We ran PBEsol on Bi substituting for Te (next to 3 Be and 1 Cd) in BeCd2Te3 (P3m1) (1 in 12) and found that its substitution energy is 1.74 eV.

We ran PBEsol on a neutral tungsten interstitial (W_i) in ordered W0.25Mo0.75S2 (#187) (48-atom simulation cell) (remark: doubtful: the moment doesn't fit the electron count, so bands are partly filled on this k-mesh) and found that its total spin magnetic moment of the cell is 1.5 μ_B and its largest on-site spin moment is 1.513 μ_B.

When a (110)-oriented chromium disilicide surface (#139) (13.1 Å thick layer) is calculated with PBE (remark: doubtful), the mean distance to the closest neighbouring atom is 2.446 Å, the slab thickness between the outermost nuclei is 10.96 Å and the minimum distance between any two atoms is 2.401 Å.

We ran r²SCAN on a phosphorus-on-carbon substitution (PC) (next to 3 Si) in Sn4Si4C5Ge3 (#6) (doped with 20% phosphorus) and found that its DOS near EF (about ±0.4 eV) is 0.214 states/eV per atom.

We ran HSE06@PBE on the (010) surface of Au2O3 (Fdd2) (6.4 Å film) and found that its E_vac − E_VBM is 7.36 eV.

When a (11-20)-oriented TiCu surface (#187) (8.1 Å thick layer) is calculated with BLYP (remark: doubtful: it includes the strain energy of another functional's geometry), the surface energy per unit area is 1.27 J m⁻².

We ran LDA on a sulfur-on-arsenic substitution (SAs) (site 1 of 2) in ordered AlP0.2As0.4Sb0.4 (#1) (1 out of 6) (remark: doubtful) and found that its total spin magnetic moment of the cell is 0.000 μ_B and its largest on-site spin moment is 0.000 μ_B.

When W3Ge2Si4 (Fmm2) is calculated with PBE, the mean atomic volume is 14.3 Å^3/atom.

We ran PBEsol on a (101)-oriented CoPtSi4 surface (#123) (12.8 Å thick layer) and found that its surface energy per unit area is 1.25 J m⁻².

When a neutral antimony-on-niobium antisite (SbNb) in niobium iron antimonide half-Heusler (24-atom supercell, referenced to the pure elements) is calculated with PBEsol (remark: doubtful: it includes the strain energy of another functional's geometry), the defect formation enthalpy ΔHf is 1.57 eV.

When Ge substituting for As in CaAs2O6 (P-31m) (1 in 6) is calculated with PBE, the total spin magnetic moment of the cell is 1 μ_B and the largest on-site spin moment is 0.084 μ_B.

We ran MACE-MPA-0 (machine-learned potential) on Ni substituting for Si (site 4 of 4) in ZrTiSi4 (Amm2) (1 in 20) and found that its substitution energy is 0.13 eV.